First-principles data

WMoS₄, freestanding sheet by GFN1-xTB (tight binding) → computed minimum vertical band gap 1.722 eV
GeSiO4 (space group Cmmm) by LDA → computed minimum vertical band gap 3.409 eV
monoclinic TaNbO₅ (space group P2/m), -2.25% uniaxial strain along [010], other dimensions held by GGA-PBEsol → computed minimum vertical band gap 2.787 eV
tetragonal HfZr₂TiO₈ (space group P4̄2m), +1.5% biaxial strain in the (001) plane by GGA-PBEsol → computed minimum vertical band gap 3.295 eV
YGaAl2O6 (space group R32), +3% biaxial strain in the (0001) plane by GGA-PBE → computed minimum vertical band gap 2.216 eV
cubic perovskite CaSnO₃ by LDA → computed minimum vertical band gap 2.633 eV
rhombohedral Ba₂OTe (space group R3̄m), +1.5% biaxial strain in the (11-20) plane by LDA → computed minimum vertical band gap 1.316 eV [observed: unstrained Ba2OTe (P4/nmm): optical gap 3.0 eV (approximate value)]
monoclinic Na₂H₂OTe (space group Pm) by HSE06 → computed minimum vertical band gap 2.533 eV